RPBE//r2SCAN+rVV10 gives the reaction Si* + 2 B(CH3)3(g) → [2 B in Si's place, with 2 CH3 adsorbed]* + Si(CH3)4(g) at a top Si atom (originally bonded to 4 O) on amorphous SiO<sub>2</sub> with 1.4 free OH groups per square nanometre (1.45 nm² surface cell) (remark: not checked against measurements; a state may be metastable; one patch of a glass that a learned potential made; the site is in a strained three-membered ring; the surface is metastable, as it has a lower form) a ΔE<sub>rxn</sub> of the conversion of -1.45 eV.
RPBE//r2SCAN+rVV10 predicts that the reaction Br* + H* → HBr(g) (recombinative desorption) at two bonded surface atoms (Si-Br and Ge-H) on otherwise H-covered Si(110) (1.25 nm² cell) (remark: not checked against measurements) has a reaction energy to the separated products of 1.94 eV, a ΔE(ads. products), pre-desorption reaction energy of 2.08 eV and an energy required to desorb the gaseous product of -0.14 eV.
HSE06 hybrid DFT gives tungsten adatom on a free-standing trigonal-prismatic (2H) MoSe<sub>2</sub> monolayer (remark: the same atoms are lower as another defect; such sites, shapes and spins missed their lab check) a Q<sub>B</sub>(W) at q = -1 of 0.79 e.
r2SCAN-D4/SMD//B3LYP-D4 gives the reaction of H<sub>3</sub>O⁺(aq) with the InP model cluster InCl<sub>2</sub>(H<sub>2</sub>O)-PH<sub>2</sub> that hydrolyzes the In–P bond (with 3 extra water molecules treated explicitly, 1 mol L⁻¹ etchant, via hydrolysis) (remark: this method missed its lab check; the metal has fewer neighbors than in many solids, so may react far more easily than its film; the metal may hold too few waters; ωB97M-V's barriers on metals are below measured ones) a Δ‡G at 25 °C (greatest increase from the reactants or any preceding local minimum) of 61.8 kJ/mol and a log10(k<sub>Eyring</sub>/s⁻¹) per bond at 25 °C with 1 mol/L etchant of 2.0.